Simulation summary

Si(111) with a full monolayer of H in on-top sites, band of the C-H stretch of CH2 bonded to C and N (the higher in wavenumber of 2 such; 3 modes per cell) at the reacting site after the step Si-H* + Hf(NEtMe)4 → Si-Hf(NEtMe)3* + HNEtMe, 1.2 nm² cell by r2SCAN+rVV10 (remark: the product may have lower forms) => mean harmonic wavenumber weighted by IR intensity 3044 cm^-1, 0→1 transition wavenumber (Morse oscillator estimate) 2909 cm^-1, ω_harm (D in place of H) 2249 cm^-1
a-SiO2 terminated by OH at an areal density of 4.1 nm⁻², band of the wag of SiH2 bonded to I and O (one mode per cell) at the reacting site after the step O-H* + SiH2I2 → O-SiH2I* + HI, 1.5 nm² cell by DFT-PBEsol (remark: such values missed their lab check in r2SCAN+rVV10; one small patch, and a learned potential made the glass; the product may have lower forms) => wave number (harmonic) 818 cm^-1
β-Si3N4(0001) with NH2 and NH coverages of 6.0 and 6.0 nm⁻², band of the antisymmetric Si-N stretch of NH bonded to two Si (one mode per cell) at the reacting site before the step N-H* + MoCl5 → N-MoCl4* + HCl, 1.5 nm² cell by DFT-PBEsol (remark: such values missed their lab check in r2SCAN+rVV10; less sure, as it couples to atoms that were held) => wave number (harmonic) 931 cm^-1